| Compound | Symmetry | Functional | Lowest optical phonon at the zone centre (negative if imaginary) [cm⁻¹] |
|---|---|---|---|
| Ag3SeF2 | Immm | r²SCAN | 26.74 |
| Fr2Na3Cl5 | C2/m | r²SCAN | 37.65 |